Al8 Cu4 Lu1 in Immm, no. 71, neutral antisite Al on the Cu sublattice, 26-atom cell | PBE | mean density of states in a window of roughly ±0.4 eV centred on EF 0.339 states/eV per atom
La3 Sb1 Si3 in P-6m2, no. 187 | PBE | mean density of states in a window of roughly ±0.4 eV centred on EF 0.452 states/eV per atom
Ir1 Pt1 Si2 in Pmn2_1, no. 31, (100) surface, 5.3 Å film | PBEsol | mean density of states in a window of roughly ±0.4 eV centred on EF 0.428 states/eV per atom
Zr2AlP in Pmn21 | PBE | mean density of states in a window of roughly ±0.4 eV centred on EF 0.372 states/eV per atom
CoAuCuIn in F-43m, Al substituting for Au, 25% Al | PBE | mean density of states in a window of roughly ±0.4 eV centred on EF 0.676 states/eV per atom | total spin moment per cell 1.886 μ_B
NiAuSn6Bi2 in C2, In substituting for Sn (site 1 of 3), 5.56% In | r2SCAN | mean density of states in a window of roughly ±0.4 eV centred on EF 0.425 states/eV per atom
ordered Ta0.5Nb0.5As0.5P0.5 in Imm2, no. 44, neutral P vacancy, 36-atom cell | r2SCAN | mean density of states in a window of roughly ±0.4 eV centred on EF 0.283 states/eV per atom
Co1 Ge2 Pt3 Si2 in Pm, no. 6 | PBE | mean density of states in a window of roughly ±0.4 eV centred on EF 0.279 states/eV per atom